Calculated properties

| Compound | Symmetry | System | Functional | Remark | Defect formation enthalpy ΔH_f [eV] |
|---|---|---|---|---|---|
| YSc4AlN6 | C2/m | neutral N vacancy (site 1 of 4), 36-atom cell, from the pure elements | hybrid DFT (HSE06) | doubtful: it includes the strain energy of another functional's geometry | 3.46 |
| MgRuSi4 | Fmmm | neutral Mg monovacancy, pure-element reservoirs, 24-atom supercell | r²SCAN+rVV10 | - | 1.01 |
| ZrTiCu2Si4 | P4mm | neutral Si-on-Cu antisite, pure-element reservoirs, 32-atom supercell | PET-OMAD-S (machine-learned potential) | - | 0.06 |
| CdHg2STe2 | C2 | neutral Cd monovacancy, pure-element reservoirs, 24-atom supercell | r²SCAN+D4 | doubtful: it includes the strain energy of another functional's geometry | 2.69 |
| MgHfPt14 | P4/mmm | neutral Pt monovacancy (site 1 of 5), pure-element reservoirs, 32-atom supercell | DFT-PBEsol | - | 0.93 |
| NbFe8Al3 | P3m1 | neutral Al monovacancy (next to 3 Al, 12 Fe and 1 Nb), pure-element reservoirs, 36-atom supercell | DFT (r2SCAN) | - | 3.48 |
| YRh2PdGa4 | R-3m | neutral Pd monovacancy, pure-element reservoirs, 32-atom supercell | PET-MAD-S 1.6 (machine-learned potential) | - | 0.94 |
| Sr2MgIr4Ge3 | P-4m2 | neutral Ir vacancy (site 1 of 3), 30-atom cell, from the pure elements | hybrid DFT (HSE06) | doubtful: it includes the strain energy of another functional's geometry | 2.08 |
| ordered In0.25Al0.75N | Amm2 | neutral N monovacancy (next to 3 Al and 1 In), pure-element reservoirs, 32-atom supercell | DFT (r2SCAN) | - | 4.30 |
| CsMnO6At | P312 | neutral Li interstitial, 27-atom cell, from the pure elements | DFT-PBEsol | - | -1.85 |
| Ti2MoAl5 | P4/mmm | neutral Mo-on-Ti antisite (site 2 of 2), pure-element reservoirs, 32-atom supercell | PET-OMat-S (machine-learned potential) | - | 0.54 |
| Ta10Nb3 | P-1 | neutral Ta monovacancy (next to 8 Ta), 26-atom supercell, Ta-rich conditions | optB88-vdW | doubtful: it includes the strain energy of another functional's geometry | 2.85 |
| Mo12Ir2PtAl | Pmm2 | neutral Ir-on-Mo antisite (next to 3 Ir, 10 Mo and 1 Pt), pure-element reservoirs, 32-atom supercell | vdW-DF2 | doubtful: it includes the strain energy of another functional's geometry | -0.29 |
| KAuSe2 | P4/mbm | neutral Au vacancy, 32-atom cell, from the pure elements | LAK | doubtful: it includes the strain energy of another functional's geometry | 1.80 |
| BaPtIn3 | P4/nmm | neutral In self-interstitial, pure-element reservoirs, 30-atom supercell | PET-OMat-S (machine-learned potential) | - | 1.08 |
| Ti5Pd | P4/mmm | neutral Ti-on-Pd antisite, 24-atom supercell, Ti-rich conditions | DFT-PBEsol | - | 0.96 |